Calculated properties

formula; case; theory; remark; result
clean p(2×2)-reconstructed Si0.5Ge0.5(100) surface with asymmetric dimers; "Cl atom (bonded to Al; one of 2 alike) of intact adsorbed AlCl3, coverage 0.82 per nm²"; PBEsol ΔSCF on r2SCAN+rVV10 geometries; "its lab check passed, but had no case like this; one random arrangement of the alloy"; core-level Cl 2p3/2 binding energy (from the vacuum level of the adsorbate-free surface, calibrated to one measured line) 203.86 eV
ZnO(0001) (wurtzite, hydroxylated, 5.6 bridging OH/nm²); "Cl atom (bonded to O and Zn of the surface; accepting an H bond from O) of reacted Cl2 (split into Cl (on Zn) and Cl (on O and Zn)), coverage 0.92 per nm²"; HSE06 ΔSCF on r2SCAN+rVV10 geometries; "its lab check passed, but had no case like this; the slab has an unscreened polarization field; the slab's own field lowers the top's lines by roughly 0.2 eV against the substrate's; other products may be lower; less sure, as electrons probably drifted into a level that the hole pulls down"; core-level Cl 2p3/2 binding energy (from the vacuum level of the adsorbate-free surface, calibrated to one measured line) 204.06 eV
silicon (100) surface in the 2×1 reconstruction with one hydrogen atom bonded to each dimer atom; Cl atom (bonded to Mo, and to Si of the surface) of intact adsorbed MoOCl4, coverage 0.85 per nm²; HSE06 ΔSCF on r2SCAN+rVV10 geometries; "its lab check passed, but had no case like this; partly dissociated, with a bond stretched by over 18%; at best metastable, as a reacted form is lower; a bond of the surface opens"; core-level Cl 2p3/2 binding energy (from the vacuum level of the adsorbate-free surface, calibrated to one measured line) 204.25 eV
(2×2)-O_fcc/Ir(111) at θ_O = 0.25; "Cl atom (bonded to Si; one of 2 alike) of intact adsorbed SiMeCl3, coverage 0.98 per nm²"; PBEsol ΔSCF on r2SCAN+rVV10 geometries; "its lab check passed, but had no case like this; at best metastable, as a reacted form is lower; the hole is probably overscreened in this small cell; a charge-transfer final state, so the main line may lie higher"; core-level Cl 2p3/2 binding energy (from the Fermi level, calibrated to one measured line) 199.95 eV
hydroxylated m-HfO2(001) slab with 7.6 bridge-bonded OH per nm² of surface; "Cl atom (in Cl5Si2; bonded to Si, and to Hf of the surface) of the adsorbed product of the step O-H* + Si2Cl6 → O-Si(SiCl3)Cl2* + HCl (SiCl3 = trichlorosilyl), coverage 0.95 per nm²"; PBEsol ΔSCF on r2SCAN+rVV10 geometries; "its lab check passed, but had no case like this; the product may have lower forms"; core-level Cl 2p3/2 binding energy (from the vacuum level of the adsorbate-free surface, calibrated to one measured line) 204.60 eV
adsorbate-free Ta(110); Cl atom (bonded to 3 Ta of the surface) of the adsorbed product of the step BCl3 → BCl2* + Cl*, coverage 0.81 per nm²; PBEsol ΔSCF on r2SCAN+rVV10 geometries; "its lab check passed, but had no case like this; the product may have lower forms"; core-level Cl 2p3/2 binding energy (from the Fermi level, calibrated to one measured line) 199.76 eV
hydroxylated MgO(111) (13.1 bridging OH/nm²); "Cl atom (bonded to Mo; one of 2 alike) of intact adsorbed MoO2Cl2, coverage 1.09 per nm²"; PBEsol ΔSCF on r2SCAN+rVV10 geometries; "its lab check passed, but had no case like this; a bond of the surface opens; less sure, as electrons probably drifted into a level that the hole pulls down"; core-level Cl 2p3/2 binding energy (from the vacuum level of the adsorbate-free surface, calibrated to one measured line) 201.77 eV
hydroxylated m-ZrO2(-111) slab with 4.5 bridge-bonded OH per nm² of surface; Cl atom (bonded to Si) of intact adsorbed SiH2Cl2, coverage 0.75 per nm²; PBEsol ΔSCF on r2SCAN+rVV10 geometries; "its lab check passed, but had no case like this; at best metastable, as a reacted form is lower; a bond of the surface opens"; core-level Cl 2p3/2 binding energy (from the vacuum level of the adsorbate-free surface, calibrated to one measured line) 202.97 eV
bare (111) face of Cu2O; "Cl atom (in Cl3Si; bonded to Si, and to Cu of the surface) of reacted SiCl4 (split into Cl3Si (on Cu and O) and Cl (on Cu)), coverage 0.81 per nm²"; r2SCAN ΔSCF on r2SCAN+rVV10 geometries; "its lab check passed, but had no case like this; another termination may be more stable; the surface is metastable, as it has a lower form; includes a rearrangement of the slab; other products may be lower; less sure, as electrons probably drifted into a level that the hole pulls down"; core-level Cl 2p3/2 binding energy (from the vacuum level of the adsorbate-free surface, calibrated to one measured line) 205.88 eV
(010) β-Ga2O3 hydroxylated to 5.8 bridging and 5.8 terminal OH/nm²; "Cl atom (in AlCl2; bonded to Al) of the adsorbed product of the step O-H* + AlCl3 → O-AlCl2* + HCl, coverage 0.73 per nm²"; PBEsol ΔSCF on r2SCAN+rVV10 geometries; "its lab check passed, but had no case like this; the product may have lower forms"; core-level Cl 2p3/2 binding energy (from the vacuum level of the adsorbate-free surface, calibrated to one measured line) 203.38 eV
adsorbate-free Cu(110); "Cl atom (in Cl4Mo; bonded to Mo, and to Cu of the surface; one of 2 alike) of the adsorbed product of the step MoCl5 → MoCl4* + Cl*, coverage 0.93 per nm²"; r2SCAN ΔSCF on r2SCAN+rVV10 geometries; "its lab check passed, but had no case like this; the product may have lower forms"; core-level Cl 2p3/2 binding energy (from the Fermi level, calibrated to one measured line) 198.51 eV
bare (001) surface of C54-TiSi2; "Cl atom (bonded to Mo, and to Ti of the surface; one of 3 alike) of intact adsorbed MoOCl4, coverage 0.64 per nm²"; RPBE ΔSCF on r2SCAN+rVV10 geometries; "its lab check passed, but had no case like this; the thin slab distorts; the surface is metastable, as it has a lower form; partly dissociated, with a bond stretched by over 18%; at best metastable, as a reacted form is lower"; core-level Cl 2p3/2 binding energy (from the Fermi level, calibrated to one measured line) 198.53 eV